{"compound": "calcite-type CCdO₃", "system": "under biaxial strain of -3.6% in the (101̄0) plane", "method": "DFT-r2SCAN", "ε(0)": 11.0}
{"compound": "tetragonal CoNiSi₂Zr", "space_group": "I4̄m2", "method": "PET-OMat-S (machine-learned potential)", "remark": "without LO-TO splitting", "highest Γ-point phonon frequency [cm⁻¹]": 483}
{"compound": "tetragonal F₂HfMoN₂", "space_group": "P4̄m2", "system": "using the HfZrN₂F₂ cell parameters", "method": "TPSS", "magnetic moment per atom [μB/atom]": 0.33}
{"compound": "rhombohedral InO₃V", "space_group": "R3c", "system": "[0001] axis strained uniaxially by -1.2%", "method": "DFT-PBEsol", "a-axis lattice constant [Å]": 5.308, "lattice constant c [Å]": 13.48, "ρ [g cm⁻³]": 6.475, "mean nearest-neighbour distance [Å]": 2.002, "shortest O–neighbor distance in the first coordination shell [Å]": 1.973, "d_max from O to its first coordination shell [Å]": 2.332}
{"compound": "low quartz (O₂Si)", "system": "under biaxial strain of -1% in the (0001) plane", "method": "PET-OMat-S (machine-learned potential)", "E_strained − E_unstrained [meV atom⁻¹]": 0.827, "mean biaxial stress (tension positive) [GPa]": -1.003}
{"compound": "tetragonal Al₁₀RhTi₅", "space_group": "P4mm", "method": "DFT-PBEsol", "volume per atom [Å3/atom]": 15.3}
{"compound": "zinc-blende AlP", "space_group": "F-43m", "system": "+1.6% biaxial strain in the (111) plane", "method": "GFN1-xTB (tight binding)", "volume per atom [Å3/atom]": 22.0}
{"compound": "trigonal ReS₄W", "space_group": "P3̄m1", "method": "PBE+D3(BJ)", "volume per atom [Å3/atom]": 17.1}